Computed values

a CuInP2S6-type monolayer of CuInP2Se6 (at -2% biaxial strain, relaxed from a polar start, dipole pointing up) was studied in HSE06 on r2SCAN+rVV10 geometries (remark: not checked against measurements), where its out-of-plane 2D polarisation (positive upwards) equals 3.32 pC/m and its out-of-plane electrostatic potential difference Δφ, vacuum above minus below equals 0.375 V.